First-principles data

Rh-for-Ru substitution in amorphous Ru72B28, averaged over the different sites
functional: PBEsol on r2SCAN geometries
remark: the same calculation in r2SCAN missed its lab check; a learned potential made the glass; sites were chosen for an easy hop of the host's atom
activation energy of the vacancy hop relative to Ru's own (barrier difference less binding): -0.29 eV

W-for-Ru substitution in amorphous Ru80P20, averaged over the different sites
functional: PBEsol on r2SCAN geometries
remark: the same calculation in r2SCAN missed its lab check; a learned potential made the glass; sites were chosen for an easy hop of the host's atom
activation energy of the vacancy hop relative to Ru's own (barrier difference less binding): -0.28 eV

Nb-for-Ru substitution in amorphous Ru50Ta50, averaged over the different sites
functional: RPBE on r2SCAN geometries
remark: the same calculation in r2SCAN missed its lab check; a learned potential made the glass; only 2 sites gave a value; sites were chosen for an easy hop of the host's atom
activation energy of the vacancy hop relative to Ru's own (barrier difference less binding): -0.37 eV

Re on Ru's site in amorphous Ru50Ta50, mean over sites
functional: RPBE on r2SCAN geometries
remark: the same calculation in r2SCAN missed its lab check; a learned potential made the glass; only 2 sites gave a value; sites were chosen for an easy hop of the host's atom
activation energy of the vacancy hop relative to Ru's own (barrier difference less binding): 0.20 eV